DFT results

At the LDA on r2SCAN geometries level, the (111) CTB in gallium antimonide (GaSb) (F-43m, #216) (a rotation twin) (remark: not checked against measurements) shows a fault energy per unit area of 21.7 mJ/m².